DFT results

## AuHf<sub>3</sub>N [Pm-3m, No. 221]
PBEsol results
density of states within about 0.4 eV of the Fermi energy: 0.548 states/eV per atom

## Zn<sub>3</sub>Pt<sub>4</sub>ScSr<sub>2</sub> [P-4m2, No. 115], neutral Sc monovacancy (V<sub>Sc</sub>), calculated in a cell of 40 atoms
r2SCAN results
density of states within about 0.4 eV of the Fermi energy: 0.367 states/eV per atom